Computed values

| Formula | Space group | Case | Method | Net spin on the atom (in its Voronoi cell) [electrons] |
|---|---|---|---|---|
| baddeleyite-type HfO2 | - | W_{Hf}–La_{Hf} pair, charge +2, spin 1/2, about C1 symmetry, nucleus: O with 3 Hf at 2.04 to 2.14 Å, 2.83 Å from the atom with the most spin | r2SCAN on HSE06 geometries | 0.020 |
| 4H-SiC | P6_3mc, No. 186 | vanadium-on-Si substitution paired with a Cl-on-C substitution, 4H polytype, charge +2, spin 1, on the quasi-cubic site of C and the quasi-cubic site of Si, about C3v symmetry, nucleus: C with 4 Si at 1.93 to 1.96 Å and 1 V at 2.41 Å, 2.41 Å from the atom with the most spin | r2SCAN on HSE06 geometries | 0.025 |